low-density a-InGaZnO4 (ρ = 5.53 g/cm³), O atom (neighbours Zn at 1.91 Å (which has 3 O), Ga at 1.93 Å (4 O), Zn at 2.12 Å (4 O), In at 2.26 Å (5 O); 2.48 Å from the defect) at an O vacancy (charge +2; the missing O was bonded to 2 In and 1 Zn; nearest metals In at 2.2 Å, In at 2.4 Å, Zn at 2.6 Å, Zn at 3.7 Å and Zn at 3.7 Å)
functional: LAK with a full core hole on r²SCAN geometries
remark: such values missed their lab check; a learned potential made the glass
O K-edge XANES onset shift (same atom, with defect minus without): -0.34 eV
change in oxygen K-edge X-ray absorption centroid energy from that of the same atom without the defect: -0.32 eV